DFT results

r2SCAN+rVV10 predicts that the reaction Si3H8(g) → Si3H7* + H* (dissociative adsorption) at two bonded surface atoms (bare Si and bare Si) on otherwise H-covered Si(110) (1.25 nm² cell) has a Si-Si distance at the transition state (a bond that the reaction forms) of 2.81 Å, a H-Si distance at the transition state (a bond that the reaction forms) of 1.58 Å and a Si-H distance at the transition state (a bond that the reaction breaks) of 1.78 Å.